First-principles data

## Cu in Fm3̄m, Mn_Cu–Ru_Cu defect pair, supercell of 108 sites, pair 4.39 Å apart on sites 4.37 Å apart with 2 host neighbours in common, moments aligned parallel
DFT (r2SCAN) results
change in the relaxation volume on pairing: -0.1 Å³
largest displacement of a host atom: 0.04 Å
Bader charge of Mn: 0.72 e
shortest Mn-Cu distance: 2.55 Å
displacement of Mn off the lattice site: 0.01 Å
Bader charge of Ru: -0.26 e

## Si in Fd3̄m, substitutional V solute on the Si site at a coherent (111) twin boundary, in the q = +1 charge state
DFT (r2SCAN) results
remark: the charge may not stay on the guest; the cell has no gap, so the charge may not stay on the guest
Bader charge of V (on the site nearest the fault plane): 0.93 e
distance from V to its nearest atom (on the site nearest the fault plane): 2.437 Å
Bader charge of V (far from the fault): 0.92 e
distance from V to its nearest atom (far from the fault): 2.439 Å

## decomposition of adsorbed IrCl(CO)₃ to adsorbed IrCl(CO)₂ and adsorbed CO on Ir(111) with 21.3 preadsorbed B atoms per nm², in-plane cell area 1.03 nm²
harmonic transition-state theory on optB88-vdW//rev-vdW-DF2 results
remark: the same calculation in rev-vdW-DF2 missed its lab check on clean surfaces' barriers; the surface itself rearranges; an adsorbed state may be short-lived; the barrier may be too high, as the path starts above the reactants' lowest state; the search may have missed a lower arrangement of the layer; may be too fast, as any rise to the separated fragments isn't counted
log10 of the forward rate constant in s⁻¹ (200 °C): 6.5
log10 of the forward rate constant in s⁻¹ (300 °C): 8.2
log10 of the forward rate constant in s⁻¹ (400 °C): 9.3

## low-cristobalite SiO₂(101) (single-silanol coverage: 4.9 nm⁻²), band of the Mo-O stretch of OH bonded to Mo (mixed with the motion of the slab's own bonds; one mode per cell) at the reacting site after the step O-MoCl3(OH)* + H2O → O-MoCl2(OH)2* + HCl (earlier: MoCl5 binds at O-H and loses Cl as HCl, then H2O replaces the grafted group's Cl with OH, releasing HCl), in-plane cell area of 1.6 nm²
DFT (PBEsol) results
remark: not checked against measurements; the product may have lower forms; less sure, as it couples to atoms that were held
infrared intensity (per cell, field normal to the surface): 0.1 km/mol